First-principles data

formula	symmetry	theory	result	experiment
tetragonal Ti3MnO8	P-4m2	DFT-HSE06	average volume per atom 11.0 A^3/atom	-
cubic Be6SiCl4F12	I-43m	DFT-r2SCAN	modulus of rigidity (G) 29 GPa; E-modulus 75 GPa	-
orthorhombic SiC	Pbca	DFT-r2SCAN	formation enthalpy -0.21 eV atom⁻¹	SiC (3C, F-43m): formation enthalpy -62.7 kJ/mol (298 K)
TaTe2	C2/m	r²SCAN+D4	energy barrier for interlayer sliding 3.38 meV/Å²; energy barrier for interlayer sliding at the more resistant gap if two exist 3.38 meV/Å²	-